Simulation summary

amorphous SiO<sub>2</sub> surface bearing 4.1 OH groups per nm², reaction O-[C4H12NSi]* + MoF6 → O-MoF5* + [C4H12NSi]F at a full inhibitor layer of bis(dimethylamino)dimethylsilane (bound by SiMe2(NMe2)2 + H* → SiC4H12N* + C2H7N; 2.1 per nm²), 1.45 nm² supercell | rev-vdW-DF2//r²SCAN+rVV10 (remark: not checked against measurements; its electronic state is in doubt; one patch of a glass that a learned potential made; the slab has a lower form) | reaction energy to the fully separated products, referenced to the separated reactants: 0.08 eV
Pt(PF<sub>3</sub>)(ads) → Pt(ads) + PF<sub>3</sub>(ads) on PtSi(011) (Si termination, axis order b < a < c) | RPBE//rev-vdW-DF2 (remark: the top lies below the separated reactants or products) | forward barrier E<sub>a</sub>,fwd, referenced to the adsorbed reactant: 1.90 eV
isolated neutral Kr–Zr diatomic system, lowest-lying state found, measured from the free-atom dissociation limit | scalar-relativistic MP2 (remark: not checked against measurements) | interaction energy ΔE<sub>int</sub> at 2.4 Å: 1.111 eV | interaction energy ΔE<sub>int</sub> at 2.6 Å: 0.590 eV | interaction energy ΔE<sub>int</sub> at 2.8 Å: 0.360 eV | interaction energy ΔE<sub>int</sub> at 3 Å: 0.248 eV
interstitial Co atom in amorphous hydrogenated silicon nitride, a-SiN:H, containing 20 at.% H, q = +2, midgap Fermi level, mean over the most stable site in each supercell | HSE06 on r²SCAN geometries (remark: not checked against measurements; the glass is a bond-switching model; the glass settled further in some cells; the guest binds to a flaw of the glass in some cells; this method may prefer other sites) | solution energy referenced to the isolated Co atom: -1.34 eV
CH3C(CH3)O adsorbed on Ni(111) | rev-vdW-DF2 (remark: this method missed its lab check on binding energies) | ΔG of adsorption at 200 °C and a pressure of 10 Pa, harmonic adsorbate model: 0.59 eV | ΔG of adsorption at 300 °C and a pressure of 10 Pa, harmonic adsorbate model: 0.87 eV | ΔG of adsorption at 400 °C and a pressure of 10 Pa, harmonic adsorbate model: 1.15 eV
interstitial oxygen in low-density amorphous InGaZnO<sub>4</sub> (5.24 g/cm³), site average | HSE (remark: a learned potential made the glass; not checked against measurements, and a related check on crystals missed; the RPA puts such levels lower in energy) | E<sub>CBM</sub> - E(2-/0): 1.07 eV
Al–O cleavage of [Al(OH)<sub>3</sub>-OSi(OH)<sub>3</sub>]⁻(aq) by HF<sub>2</sub>⁻(aq) (Al silicate cluster model), 3 additional explicit water molecules, 1 M etchant, pathway in which the metal first binds the incoming group | ωB97M-V/C-PCM//B3LYP-D4 (remark: this method missed its lab check; the change with temperature is unreliable; continuum solvation is poor at so high a charge; the metal has fewer neighbors than in many solids, so may react far more easily than its film; the metal may hold too few waters; ωB97M-V's barriers on metals are below measured ones; forms with a further bridge, which can be much lower, were left out) | common logarithm of the transition-state theory (TST) rate per bond per second in 1 molar etchant at 80 °C: 5.4
aluminum nitride (AlN), C in an interstitial position, charge +1, spin 1/2, about Cs symmetry, nucleus: C with 1 N at 1.24 Å and 2 Al at 1.95 to 1.96 Å, part of the defect, 1.24 Å from the atom with the most spin | r²SCAN on HSE06 geometries (remark: in a test radical the isotropic part was over 25% off the all-electron value) | isotropic ¹³C hyperfine coupling constant: -5.91 MHz | anisotropic ¹³C HFC A<sub>aniso</sub> (A∥ = A<sub>iso</sub> + 2A_aniso): 35.1 MHz
germanium (Ge), F in an interstitial position, μ<sub>i</sub> = μ<sub>i</sub>(pure element) for every species | r²SCAN with HSE06 band edges (remark: an unsure finite-size correction; a lower state may be missing; not checked against measurements) | defect formation energy E^f for a mid-gap Fermi level: -2.00 eV | defect charge state q (E<sub>F</sub> at midgap): -1 e
V_O–H complex near the a-Al<sub>2</sub>O<sub>3</sub>/bixbyite In<sub>2</sub>O<sub>3</sub>(001) interface, 0.1 Å from interface 1 on the amorphous Al<sub>2</sub>O<sub>3</sub> side | HSE (remark: one site in one model; the passivant doesn't stay bonded at the defect; this method missed its lab check) | isotropic In-115 hyperfine coupling constant of the atom with the largest spin density, charge state +2: 3861.3 MHz
the gas-phase reaction HfCl4(thf) → HfCl4 + THF, thf: tetrahydrofuran | ωB97M(2)//PBE0-D3(BJ) (remark: not checked against measurements) | bond dissociation enthalpy (BDE) at 298 K: 95.6 kJ/mol
fluorinated silicate glass (SiOF) containing 7 at.% F (Si<sub>36</sub>F<sub>8</sub>O<sub>68</sub> cell), reaction Si-F + HCl → Si-Cl + HF of one molecule with one Si-F bond, for one typical Si–F bond of length 1.57 Å, with Si bound to 1 F and 3 O and the departing F bound to 1 Si | rev-vdW-DF2 on r²SCAN+rVV10 geometries (remark: the same calculation in r2SCAN+rVV10 missed its lab check on reaction energies; the glass is a bond-switching model) | reaction energy (relative to the gas-phase molecule and pristine glass, by-product in the gas phase, negative if exothermic): 0.57 eV